Computed values

NbMoN2 in P-3m1, under 10 GPa
functional: DFT-r2SCAN
volume strain εV: -2.728 %

BaPbHfZrO6 in Pmmm
functional: HSE06@PBE
calculated electronic band gap: 4.6 eV

ReAg2Cl6 in R-3
functional: rVV10
remark: not the ground state
largest single-site spin moment (m_max): 1.741 μ_B

silver arsenide in Pmm2
functional: DFT-r2SCAN
enthalpy of formation: 0.1 eV per atom

orthorhombic perovskite barium titanate, (100) in-plane biaxial strain of -2.4%
functional: DFT-HSE06
calculated lowest direct band-gap energy E_dir: 3.896 eV
experiment: unstrained BaTiO3 (P4mm): smallest direct gap 3.05 eV (298 K, optical absorption)

Mg3CdO4 in Pm-3m, -2% biaxial strain in the (001) plane
functional: DFT-PBEsol
energy difference ΔE with respect to the unstrained lattice: 8.416 meV/atom
mean in-plane stress σ∥ (positive = tensile): -6.407 GPa

YScGaN3 in P3m1, on the lattice of YScInN3
functional: DFT-PBEsol
calculated lowest direct band-gap energy E_dir: 1.831 eV

Hf2TiS6 in C2/m
functional: DFT (LDA)
remark: doubtful: it includes the strain energy of another functional's geometry
enthalpy of formation: -1.6 eV per atom